Formula, Space group, Functional, Result
BaS4Sb2, No. 9, r2SCAN+rVV10 shifted to the HSE06 gap, "n (λ = 589 nm, E at 61° to a) 2.98; n_b(589 nm) 3.03; refractive index at 589 nm at 29° to the c axis 3.14"
Ba2CaNpS6, No. 14, r2SCAN+rVV10 shifted to the HSE06 gap, "refractive index at 589 nm nearly normal to the ab plane 2.91; n_b(589 nm) 3.12; n (λ = 589 nm, E at 9° to a) 3.55"
Tl2PbTa2O7, I4/mmm, r2SCAN shifted to the HSE06 gap, RI at 589 nm (polarization ⊥ c) 2.46; refractive index for 589 nm light polarised parallel to the c-axis 2.45
InO6Sr2Ta, No. 12, r2SCAN shifted to the HSE06 gap, n_b(589 nm) 2.00; 589 nm index of refraction with vibration direction approximately normal to (100) 2.00; refractive index at 589 nm at 10° to the c axis 2.02